According to DFT-r2SCAN, Ga$_{2}$Sr$_{3}$ON$_{2}$ in I4/mmm has a volume per atom of 18.3 Å3/atom. According to DFT-r2SCAN, NiSi$_{8}$ in R3m has a volume per atom of 18.0 Å3/atom.